DFT results

Calculations on BaAuZnGe2 in I4mm with HSE06 yield a volume of 22.7 Å³/atom.